{"compound": "Y₁₀RhAl₃", "space_group": "No. 194", "method": "r²SCAN", "plasma frequency [eV]": 1.63, "rms Fermi velocity [×10⁵ m/s]": 1.71, "resistivity times mean free path [×10⁻¹⁶ Ω m²]": 35.7, "lowest plasma frequency [eV]": 1.11, "highest plasma frequency [eV]": 1.84, "resistivity times mean free path along best axis [×10⁻¹⁶ Ω m²]": 28.2}